First-principles data

r2SCAN+rVV10 run on HfO2 (100) (polar orthorhombic hafnia type)/Pt (001) interface (remark: this method failed a lab check: a work of adhesion's change between two substrates) finished: work of separation = 1.43 J/m2, metal–substrate work of adhesion W_a (not exceeding 2σ_metal) = 1.43 J/m2, Young's contact angle = 115 deg
r2SCAN+rVV10 run on I41md TaP (103) on a R-3m NaInSe2 (10-14) substrate (remark: this method failed a lab check: work of separation) finished: work of separation = 0.65 J/m2
r2SCAN+rVV10 run on P21/m ZrTe3 (001) on a Fm-3m Pd (111) substrate finished: work of separation = 1.85 J/m2, shortest interatomic distance across the interface = 2.58 Å, Φ(ZrTe3) − Φ(Pd) = -0.42 eV
r2SCAN+rVV10 run on P63/mmc NiAs (10-10) on a F-43m AlAs (110) substrate (remark: this method failed a lab check: work of separation) finished: work of separation = 0.86 J/m2